F-modified Al(111) (10.9 F nm⁻² added to the bare surface), recoil ejection of AlF from the surface, outward-normal kick to the whole AlF group incl. shared ligands, 6 Al-Al and 1 F-Al bonds to the surface, Al 4.28 Å below the highest atom, 0.83 nm² cell, 0 K, single trajectory at 4.375 eV recoil
functional: r²SCAN molecular dynamics
rise of the AlF (at 13.76 fs): 0.57 Å
rise of the AlF (at 28.19 fs): 1.07 Å
rise of the AlF (at 44.61 fs): 1.53 Å
rise of the AlF (at 70.34 fs): 2.02 Å
rise of the AlF (at 119.37 fs): 2.51 Å
rise of the AlF (at 168.41 fs): 3.01 Å